NbNi2Si2 (space group I4/mmm) was studied in SevenNet-l3i5 (machine-learned potential), where its frequency of the lowest Γ-point optical mode (negative values denote imaginary frequencies) equals 130.1 cm⁻¹.
Within DFT-PBEsol, ordered Al0.5Ga0.5N (space group No. 166) is found to have an atomic volume of 8.9 A^3/atom.